Formula	Symmetry	Case	Functional	Remark	Result
α-cristobalite SiO2 (101) with silanol number α_OH = 4.9 nm⁻² (single silanols)	-	surface O atom (bonded to H and Si, and to Hf of the adsorbate; level with the adsorbate-free surface's top heavy atom) beside the adsorbed product of the step O-Hf(NEtMe)3* + H2S → O-Hf(NEtMe)2(SH)* + HNEtMe (earlier: Hf(NEtMe)4 binds at O-H and loses NEtMe as HNEtMe), adsorbate coverage of 0.61 per nm²	HSE06 ΔSCF on r2SCAN+rVV10 geometries	its lab check passed, but had no case like this; the product may have lower forms	O 1s BE (vs. E_vac of the adsorbate-free surface, one-point calibration to experiment) 538.94 eV; E_B(O 1s) − E_B(substrate O 1s) 0.99 eV
WSi2	I4/mmm	nitrogen interstitial defect, most stable position, N coordination: 2 Si + 2 W, N precursor: NH3, by-product: H2	DFT-r2SCAN	not checked against measurements	heat of solution without zero-point correction 4.21 eV; heat of solution with zero-point correction 3.81 eV
the reaction CH3CH(CH3)OH* → CH3C(CH3)OH* + H* on Ir(111) precovered with 1.9 (Cp) per nm²	-	1.61 nm² cell	rev-vdW-DF2	the layer has a lower arrangement that the search missed	d(C–H) at the transition state for the bond being cleaved 1.64 Å; abs(ν_imag) at the TS, rigid slab 804 cm⁻¹; net charge on the adsorbate at the saddle point (Bader partitioning) 0.05 e; E_ZPE(TS) − E_ZPE(IS) -0.17 eV
a-InGaZnO (In:Ga:Zn = 5:1:3)	-	non-defective	r2SCAN with semicore states	such values missed their lab check; a learned potential made the glass	¹⁷O C_Q magnitude averaged over sites and over 6 quenched models 2.99 MHz; mean absolute C_Q(¹⁷O), min. of 6 quenched samples 2.79 MHz; largest site-averaged ¹⁷O C_Q magnitude among 6 quenched models 3.10 MHz; 1σ quench-to-quench scatter of the mean absolute C_Q of ¹⁷O (6 quenched samples) 0.12 MHz; mean size of the quadrupole coupling C_Q of ⁶⁷Zn, mean over 6 quenched samples 21.4 MHz; minimum mean magnitude of the ⁶⁷Zn nuclear quadrupole coupling constant C_Q over 6 quenched samples 20.2 MHz
a-InGaZnO (In:Ga:Zn = 3:2:1)	-	In atom (bonded to 5 O and 1 H; to 6 O without the defect; 1.92 Å from the defect) at an O vacancy holding two H (charge 0; as two H on metals; the missing O was bonded to 2 In and 2 Ga; nearest metals Ga at 1.6 Å, Ga at 1.9 Å, In at 2.9 Å, In at 3.4 Å and In at 3.5 Å)	HSE06 on r2SCAN geometries	such values missed their lab check, which had only other elements; a learned potential made the glass; includes a lasting rearrangement of the glass	¹¹⁵In nuclear quadrupole coupling constant (C_Q) -300 MHz
reaction ZrCp2Cl2* + SiCl3* → ZrCp2Cl* + SiCl4* on Si-terminated ZrSi2(021) (axes c < a < b)	-	-	rev-vdW-DF2	-	d(Zr–Cl) at the transition state for the bond being cleaved 3.49 Å; d(Cl–Si) at the transition state for the incipient bond 2.20 Å; abs(ν_imag) at the TS, rigid slab 61 cm⁻¹; net charge on the adsorbate at the saddle point (Bader partitioning) -0.74 e; E_ZPE(TS) − E_ZPE(IS) -0.02 eV
Ge	-	substitutional aluminum next to substitutional aluminum, total magnetic moment 0 μB for q = 0 and 1 μB for q = -1	HISS	a lower electronic state was found; the pair isn't bound at some charges; such values missed their lab check	vertical optical emission energy, conduction band to defect, charge 0 before capture 0.74 eV; vertical valence-band-to-defect transition energy, initial charge 0 0.33 eV
ZrHfO4	Pc	silicon substituting for hafnium next to a hydrogen interstitial defect, polar orthorhombic phase, Hf and Zr in alternate (001) planes, charge 0, spin 1/2, about C1 symmetry, nucleus: O with 1 Si at 1.64 Å, 1 Hf at 2.12 Å and 1 Zr at 2.26 Å, 1.64 Å from the atom with the most spin	r2SCAN on HSE06 geometries	this charge is never the stable one	oxygen-17 quadrupole coupling constant (QCC) 3.05 MHz; integrated spin magnetization in the atom's Voronoi volume 0.031 electrons
(101)-oriented TiO2/ZrO2 superlattice in the rutile structure	-	2 + 2 cation layers per period, relaxed at zero stress, P21/c, referred to the ideal rutile unit cell axes	DFT-PBEsol	the same calculation in r2SCAN+rVV10 missed its lab check; undoped rutile TiO2 comes out much too soft	soft-mode frequency along the a axis 193 cm⁻¹; soft-mode frequency ω_s in the b direction 81 cm⁻¹; soft-mode frequency ω_s in the c direction 172 cm⁻¹; soft-mode dielectric strength normalised to the sum over all polar phonons (E ∥ a) 0.29; soft-mode dielectric strength normalised to the sum over all polar phonons (E ∥ b) 0.34; soft-mode dielectric strength normalised to the sum over all polar phonons (E ∥ c) 0.14
transition state of the gas-phase reaction Ru(cyclo[CHCHCHCHN])(EtCp) + Si(OH)3(Si(OH)3) → Ru(cyclo[CHCHCHCHN])(Si(OH)3) + Si(OH)3(cyclo[C(CH2CH3)CHCHCHCH])	-	singlet path, step 2 of 2; second reactant: a molecular model of an oxygen vacancy, which is an Si-Si bond; surface modeled: silica	ωB97X-D3(BJ)	-	Ru-C internuclear distance for the bond broken in going from reactants to products 2.01 Å; Mayer bond index of the Ru-C bond that the reaction cleaves 1.47; Si···Si separation for the bond broken by the reaction 3.89 Å; Mayer bond index of the scissile Si–Si bond 0.00; separation of the ruthenium and silicon atoms between which the reaction forms a bond 2.32 Å; bond order (Mayer) of the Ru–Si bond formed on going from reactants to products 0.92
initially bare rutile GeO2(110), after adsorbing 2.8 HCl per nm²	-	1.07 nm² cell	r2SCAN+rVV10	sensitive to the slab's thickness	E_HOMO of the slab's top half (vs. vacuum level) -8.24 eV; CBM of the slab's upper half vs. vacuum -5.00 eV
c-BAs	-	carbon substituting for arsenic next to a vacant boron site, 0 charge state, C_3v configuration	HSE06 at r2SCAN's lattice	another spin is lower in r2SCAN	⟨d(C–B)⟩ (defect C, 3 neighbors, 64-site cell, 1 k-point) 1.626 Å
Ta4N3	I4/mmm	interstitial Re, vacancy-ordered rock-salt structure	optB86b-vdW on r2SCAN geometries	not checked against measurements	solution energy of Re relative to bulk Re 7.99 eV
palladium cluster (n = 4) on a monolayer MoTe2 support	-	non-reacted adsorption configuration	rev-vdW-DF2	the same calculation in r2SCAN+rVV10 missed its lab check; rests on an intact structure that is metastable against reacting with the surface	ΔE(upright or heaped − flat-lying) -0.08 eV
Al diffusion along the Σ13 (320)[001] symmetric tilt grain boundary in fcc Cu	-	-	RPBE	the same calculation in r2SCAN missed its lab check	ΔE_seg (reference: most stable solute site in bulk Cu, negative = segregation favored) -0.12 eV
4H-SiC	-	ruthenium interstitial defect, 4H polytype, charge -1, spin 1/2, about C1 symmetry, nucleus: Si with 4 C at 1.76 to 1.90 Å, 3.81 Å from the atom with the most spin	DD-PBE0 on HSE06 geometries	the isotropic part lacks core polarization	Fermi-contact hyperfine coupling a for silicon-29 -32.7 MHz; b(²⁹Si) (A∥ = a + 2b) -2.04 MHz
bare GaN(10-10)	-	ordered monolayer of the thiol C12H10S (R-SH → RS* + H*, R = biphenyl-4-yl, H* on a surface anion), 2.43 molecules per nm², 2 per cell	rev-vdW-DF2	this kind of calculation missed its lab check; such tilts were far too large	mean polar angle of the tail axes w.r.t. the surface normal 58.5 deg
BN	F-43m	Fe on B's site, net spin 4 μB at charge +1 and 5 μB at charge 0, in a metastable form at charge +1	DFT-HSE06	a lower electronic state was found	mass-weighted structural difference ΔQ = (Σ m_i ΔR_i²)^½ between charge states +1 and 0 0.55 amu^½ Å; largest shift in atomic position between the relaxed +1 and 0 charge states 0.06 Å
diffusion of C along the Cu(111)–W(110) coincidence boundary	-	10:8 coincidence cell, rotation angle 5.3°, W strained by -0.3% and -2.3%	DFT-r2SCAN	this method missed its lab check; an idealized interface	substitutional C energy relative to the most stable C site there 0.78 eV; E(C_i) − E(most stable C state there) 0.00 eV
rock salt AlN with Li on 8.33% of the cation sites and Ta on 8.33% of the cation sites	-	stress-free, one quasi-random Al40Li4Ta4N48 cell	DFT-r2SCAN	the same calculation in r2SCAN+rVV10 missed its lab check	ΔE vs. wurtzite (B4) 141.3 meV per formula unit
Cl-terminated Si0.5Ge0.5(100)-(2×1) surface with one Cl per dimer atom	-	etch step Cl(g) → Cl (on its neighbour Si), with none of the surface's bonds parted (the first reaction of Cl• near the Si-Si back bond of (*GeCl)(*Si)2SiCl), near the site: one Si atom starts bonded to Si at 2.35, Ge at 2.38, Ge at 2.40, Ge at 2.40 Å, 1.22 nm² cell	HSE06-D3(BJ)//r2SCAN+rVV10	this method missed its lab check on barriers; another bond may react more easily; its electronic state is in doubt; one random arrangement of the alloy; semilocal DFT tends to lower or remove radicals' barriers; the etchant has already bound at the start; the saddle may be that of another motion	activation barrier from the start of the path 0.00 eV
monoclinic HfO2	-	fluorine substituting for oxygen next to magnesium substituting for hafnium, charge 0, spin 1/2, on the O site with 3 Hf at a mean 2.08 Å, about C1 symmetry, nucleus: O with 1 Mg at 2.17 Å and 2 Hf at 2.17 to 2.23 Å, with the most spin	DFT-HSE06	this charge is never the stable one	smallest-magnitude principal value of the ¹⁷O hyperfine tensor 82.0 MHz; principal component of A(¹⁷O) with the second-largest magnitude 82.6 MHz; ¹⁷O HFC principal value A_ii (greatest in magnitude) -297 MHz; core contribution to the ¹⁷O Fermi contact term 107 MHz
H/Si(110) surface, H-covered everywhere but the reaction site	-	reaction SiH3Cl(g) → SiH2Cl* + H* (dissociative adsorption) at two top atoms that face each other across a trough (bare Si and bare Si), surface supercell of 1.25 nm²	r2SCAN+rVV10	-	length of the newly formed Si-Si bond in the product 2.36 Å; new H-Si bond length in the product 1.49 Å
sinoite (Si2N2O)	-	aluminum substituting for silicon next to phosphorus substituting for silicon, charge -1, spin 1/2, about C1 symmetry, nucleus: N with 2 Si at 1.69 to 1.70 Å and 1 P at 1.89 Å, 1.89 Å from the atom with the most spin	r2SCAN on HSE06 geometries	this charge is never the stable one	¹⁴N NQCC -2.36 MHz; integrated spin magnetization in the atom's Voronoi volume 0.221 electrons